Computed values

compound, space group, system, method, remark, defect formation energy E^f for a mid-gap Fermi level [eV]
La2GaN3, C2/c, "zirconium substituting for lanthanum (Zr_La), at (0.24, 0.21, 0.85), Wyckoff 8f, μi from equilibrium with the crystal's decomposition phases", r2SCAN with HSE06 band edges, further charges may be stable, 1.18
TlNdS2, R-3m, "fluorine substituting for sulfur (F_S), defect formation energy minimized over growth conditions", r2SCAN+rVV10 with HSE06 band edges, -, 1.32
Bi12GeO20, I23, "bismuth vacancy (V_Bi), defect formation energy minimized over growth conditions", r2SCAN with HSE06 band edges, further charges may be stable, 2.10
CdI2-type hafnium disulfide, -, "native hafnium interstitial (Hf_i), defect formation energy minimized over growth conditions", r2SCAN+rVV10 with HSE06 band edges, further charges may be stable, -1.15